Simulation summary

hybrid DFT (HSE06) run on Ag₂P₂O₇ in C2/m, (001) facet, outermost layer a half-occupied layer of Ag, subsurface 2 O, from the bulk band edges finished: ionization energy = 8.2 eV
r2SCAN+rVV10 with HSE06 band edges run on TeSe₅ in C2, vacant Se site, site 4c at 0.11 0.61 0.34 (remark: further charges may be stable) finished: transition level ε(+/2+) measured from the VBM = 0.17 eV, transition level ε(+/2+) measured down from the CBM = 1.21 eV, transition level ε(-/+) measured from the VBM = 0.48 eV, transition level ε(-/+) measured down from the CBM = 0.90 eV, transition level ε(2-/-) measured from the VBM = 0.76 eV, transition level ε(2-/-) measured down from the CBM = 0.62 eV
r2SCAN+U run on Sr₄NiO₆ in R3̄c, (101̄1) facet, outermost layer a half-occupied layer of Ni, subsurface O finished: outward relaxation of surface Ni atoms relative to the slab center = -0.26 Å
r2SCAN+rVV10 with HSE06 band edges run on InAlTe₃ in Cc, Te-site F, site 4a at 0.39 0.43 0.65 finished: number of unpaired electrons (q = +1) = 0.00, number of unpaired electrons (q = 0) = 1, number of unpaired electrons (q = -1) = 0.00